Formula & Case & Theory & Remark & Result \\
\hline
4H-CSi & defect pair of a Ti atom occupying a Si lattice site and a N interstitial, 4H polytype, charge 0, spin 1/2, on the quasi-cubic site of Si, about Cs symmetry, nucleus: Ti with 1 N at 1.92 Å and 4 C at 2.01 to 2.06 Å, part of the defect, 1.92 Å from the atom with the most spin & PBEsol on HSE06 geometries & - & net spin on the atom (in its Voronoi cell) 0.015 electrons \\
near-interface O interstitial in Al2O3/Si(001) & 1.9 Å into the Si from interface 2 (lower Si(001) face against Al2O3), q=0 bonding 2 Si, q=-2 bonding 2 Si & HSE06 & one site in one model; includes a wider rearrangement of the stack; its rebonding leaves an atom further out short of a bond; not converged with the cell's size; its depth differs with its charge; this method missed its lab check & transition level above valence band of Si (0/-2) 1.13 eV; transition level below conduction band of Si (0/-2) -0.01 eV; transition level above valence band of amorphous Al2O3 (0/-2) 4.56 eV; transition level below conduction band of amorphous Al2O3 (0/-2) 0.88 eV \\